First-principles data

With HSE06, we obtain for ordered Cd0.5Hg0.25Zn0.25S (space group No. 160) (+1% [1-100] uniaxial strain) a lowest optical phonon frequency at Γ (imaginary shown as negative) of 28.86 cm^-1.

Calculations on La4O4Se3 (space group No. 38) with PBEsol yield a lowest optical phonon frequency at Γ (imaginary shown as negative) of 32.35 cm^-1.

With MACE-MPA-0 (machine-learned potential), we obtain for Ba2CuPtGe6 (space group Amm2) a lowest optical phonon frequency at Γ (imaginary shown as negative) of 67.07 cm^-1.

With HSE06, we obtain for As2Ta (space group No. 180) (at 10 GPa) a lowest optical phonon frequency at Γ (imaginary shown as negative) of 84.04 cm^-1.

Calculations on NbOsBi (space group F-43m) with HSE06 yield a lowest optical phonon frequency at Γ (imaginary shown as negative) of 166.7 cm^-1.

With PET-MAD-S 1.6 (machine-learned potential), we obtain for BaAgInSn2 (space group Imm2) a lowest optical phonon frequency at Γ (imaginary shown as negative) of 42.63 cm^-1.

With PBEsol, we obtain for ordered In0.25Ga0.5Al0.25P (space group No. 111) (-0.5% equibiaxial strain in (001)) a lowest optical phonon frequency at Γ (imaginary shown as negative) of 77.84 cm^-1, an average high-frequency dielectric constant of 10.18 and a long-wavelength refractive index n∞ averaged over polarisation directions of 3.191.

With PBEsol, we obtain for Al2SiTe (space group No. 122) (applied [001]–[100] shear of +1.5%) a lowest optical phonon frequency at Γ (imaginary shown as negative) of 69.29 cm^-1.

Calculations on Al2CuPt (space group No. 8) with PBEsol yield a lowest optical phonon frequency at Γ (imaginary shown as negative) of 121.3 cm^-1.

Calculations on F3Na3O3W (space group No. 146) with r2SCAN+D3(BJ)-ATM yield a lowest optical phonon frequency at Γ (imaginary shown as negative) of 130.7 cm^-1, an average high-frequency dielectric constant of 2.404, a long-wavelength refractive index n∞ averaged over polarisation directions of 1.550 and a birefringence (ne − no) of -0.082.

Calculations on Hg4SSeTe2 (space group Amm2) with r2SCAN yield a lowest optical phonon frequency at Γ (imaginary shown as negative) of 11.13 cm^-1.

Calculations on IrO2 (space group P42/mnm) (+2% uniaxial strain along [100]) with vdW-DF-cx yield a lowest optical phonon frequency at Γ (imaginary shown as negative) of 155.8 cm^-1.

With SevenNet-0 (machine-learned potential), we obtain for Ba3CoN2O (space group No. 123) a lowest optical phonon frequency at Γ (imaginary shown as negative) of -92.85 cm^-1.

With HSE06, we obtain for BaNiSn3 (space group No. 107) (+2% biaxial strain parallel to (001), zero out-of-plane strain) a lowest optical phonon frequency at Γ (imaginary shown as negative) of 72.73 cm^-1.

With PBEsol, we obtain for Ge3Si11 (space group No. 160) a lowest optical phonon frequency at Γ (imaginary shown as negative) of 51.85 cm^-1.

With LDA, we obtain for FeGaPb (space group No. 216) (remark: not the ground state) a lowest optical phonon frequency at Γ (imaginary shown as negative) of 140.0 cm^-1.

With BEEF-vdW, we obtain for AtBa2CsO6 (space group No. 148) a lowest optical phonon frequency at Γ (imaginary shown as negative) of 64.68 cm^-1.

Calculations on CsRbSeZn (space group No. 216) with PBEsol (remark: doubtful: two programs disagree under PBEsol) yield a lowest optical phonon frequency at Γ (imaginary shown as negative) of 47.69 cm^-1.

Calculations on ScCu2AlO4 (space group P-3m1) with r2SCAN+D3(BJ)-ATM yield a lowest optical phonon frequency at Γ (imaginary shown as negative) of 61.00 cm^-1, an average high-frequency dielectric constant of 5.411, a long-wavelength refractive index n∞ averaged over polarisation directions of 2.326 and a birefringence (ne − no) of -0.265.

Calculations on B3 BeSe (-1.2% equibiaxial strain in (111)) with SevenNet-l3i5 (machine-learned potential) yield a lowest optical phonon frequency at Γ (imaginary shown as negative) of 479.8 cm^-1.

With PBEsol, we obtain for Sr2ZnNBi (space group P21/m) a lowest optical phonon frequency at Γ (imaginary shown as negative) of 46.67 cm^-1, a Tr(κL)/3 at 300 K of 1.710 W m-1 K-1 and a κl,avg (300 K, no isotope scattering) of 1.717 W m-1 K-1.

With r2SCAN, we obtain for AsPtZn (space group No. 216) (in the MgPtAs lattice) a lowest optical phonon frequency at Γ (imaginary shown as negative) of 100.2 cm^-1, an e-ph coupling constant of 1.180 and a conduction-electron mean free path at 300 K of 3.231 nm.

Calculations on Au3Ca2Si (space group No. 166) (in the Ca2Pd3Si lattice) with PBEsol yield a lowest optical phonon frequency at Γ (imaginary shown as negative) of 50.46 cm^-1.

With PBEsol, we obtain for C4Nb2TaV (space group No. 166) a lowest optical phonon frequency at Γ (imaginary shown as negative) of 102.0 cm^-1.

With PBEsol, we obtain for BiIn4PSb2 (space group No. 160) a lowest optical phonon frequency at Γ (imaginary shown as negative) of 22.72 cm^-1.

Calculations on F6MgTi (space group No. 12) with r2SCAN+D3(BJ)-ATM yield a lowest optical phonon frequency at Γ (imaginary shown as negative) of -32.76 cm^-1, an average high-frequency dielectric constant of 2.215 and a long-wavelength refractive index n∞ averaged over polarisation directions of 1.488.

With HSE06, we obtain for CuHfIr2 (space group No. 123) a lowest optical phonon frequency at Γ (imaginary shown as negative) of 104.1 cm^-1.

Calculations on TiW (space group No. 227) (in the VW lattice) with HSE06 yield a lowest optical phonon frequency at Γ (imaginary shown as negative) of 175.3 cm^-1.

Calculations on IrRu2W (space group No. 123) with SevenNet-0 (machine-learned potential) yield a lowest optical phonon frequency at Γ (imaginary shown as negative) of 78.56 cm^-1.

With PET-OMat-S (machine-learned potential), we obtain for ordered In0.4Ga0.4Al0.2N (space group No. 160) a lowest optical phonon frequency at Γ (imaginary shown as negative) of 62.27 cm^-1.

Calculations on Cs2F6RbW (space group No. 225) with PBEsol yield a lowest optical phonon frequency at Γ (imaginary shown as negative) of -99.46 cm^-1.

Calculations on ordered Cs0.5K0.5SbS0.5Se1.5 (space group No. 1) with PBEsol yield a lowest optical phonon frequency at Γ (imaginary shown as negative) of 22.89 cm^-1, an average high-frequency dielectric constant of 5.841 and a long-wavelength refractive index n∞ averaged over polarisation directions of 2.417.